Computed values

Be₃HgO₄ (I-42m) by HSE -> computed band gap 3.10 eV